DFT results

compound & symmetry & case & theory & remark & orbital MR (B ⊥ I, Bλ = 100 T nm, three-axis average) [%] & orbital MR (B ⊥ I, Bλ = 1000 T nm, three-axis average) [%] & three-axis-averaged longitudinal orbital magnetoresistance at Bλ = 100 T·nm [%] & three-axis-averaged longitudinal orbital magnetoresistance at Bλ = 1000 T·nm [%] \\
\hline
CaIrSi3 & I4mm & r2SCAN structure & r2SCAN + SOC + Boltzmann transport with a constant mean free path & not checked against measurements & 1.2 & 33 & 0.48 & 13 \\
CaPdCd$_{2}$ & Pnma, no. 62 & relaxed using the r2SCAN functional, c the shortest axis and b the longest & HSE06 + Boltzmann transport with a constant mean free path & not checked against measurements & 4.6 & 85 & 2.2 & 35 \\
gamma-ZrH & - & r2SCAN lattice parameters and atomic positions & PBEsol + Boltzmann transport with a constant mean free path & not checked against measurements & 0.77 & 33 & 0.14 & 5.3 \\
YNi$_{2}$P$_{2}$ & I4/mmm, no. 139 & r2SCAN lattice parameters and atomic positions & HSE06 + Boltzmann transport with a constant mean free path & not checked against measurements & 0.52 & 16 & 0.40 & 11 \\
Sc$_{2}$Ni$_{2}$Sn & P4/mbm, no. 127 & r2SCAN lattice parameters and atomic positions & LAK + Boltzmann transport with a constant mean free path & not checked against measurements & 1.0 & 29 & 0.34 & 6.0 \\
YIr$_{4}$B$_{4}$ & P4$_{2}$/n, no. 86 & r2SCAN lattice parameters and atomic positions & LAK + Boltzmann transport with a constant mean free path & not checked against measurements & 2.6 & 59 & 1.2 & 32 \\
CaIr$_{2}$B$_{2}$ & Fddd, no. 70 & r²SCAN geometry, a < b < c setting & r2SCAN + Boltzmann transport with a constant mean free path & not checked against measurements & 1.6 & 52 & 0.78 & 14 \\
NiBi$_{3}$ & Pnma, no. 62 & r2SCAN cell and atomic positions, with c > a > b & PBEsol + Boltzmann transport with a constant mean free path & not checked against measurements; without dispersion, so weakly bound layers or chains may lie too far apart & 3.7 & 82 & 1.6 & 25 \\